Computed values

Within DFT (PBEsol), Hf substituting for Mo in Mo2C (P-31m) (1 in 18) (remark: doubtful) is found to have a substitution energy E_sub of -1.19 eV. Within SevenNet-0 (machine-learned potential), oxygen on the hydrogen site (1-fold site) in calcium rhodium hydride Ca4Rh3H12 (Im-3m) (1 in 24) is found to have a substitution energy E_sub of -2.09 eV. Within r2SCAN meta-GGA, zinc on the germanium site (site 1 of 3) in HfCo6Ge4Si2 (P312) (1 in 12) is found to have a substitution energy E_sub of 0.37 eV. Palladium on the platinum site in Nb2Mn3Pt intermetallic (R-3m) (1 in 4) was studied in r2SCAN meta-GGA, where its substitution energy E_sub equals 0.96 eV. Ruthenium on the chromium site in C15 NbCr2 (Fd-3m) (1 in 16) was studied in r²SCAN+rVV10, where its substitution energy E_sub equals -0.43 eV. Nitrogen on the oxygen site (site 2 of 3) in barium calcium hafnium oxide BaCaHf2O6 (Imm2) (1 in 18) was studied in BEEF-vdW (remark: doubtful: it includes the strain energy of another functional's geometry), where its substitution energy E_sub equals 5.51 eV. Zirconium on the silver site in chalcopyrite silver gallium telluride (1 in 8) was studied in r²SCAN+rVV10, where its substitution energy E_sub equals 0.91 eV. Within r²SCAN+D3(BJ)-ATM+SOC, mercury on the indium site in MgIn2Ga2 intermetallic (P4/mbm) (1 in 12) is found to have a substitution energy E_sub of 0.06 eV.